Crystal, Space group, System, Method, Remark, Electron effective mass [mₑ]
Pb2Mg2SSe3, P4mm, at 1.5 GPa, mTASK, -, 0.35
ordered Hf0.25Zr0.75CoFeIn, "P-43m, #215", -, mBEEF, doubtful: the gap is so narrow that the bands may be inverted, 0.23
C16H30Si2, "P-1, #2", pressure: 1 GPa, DFT (PBEsol), doubtful, 4.93
Sr2BiTaO6, Fm-3m, on the lattice of Ba2BiTaO6, MGGAC, -, 0.66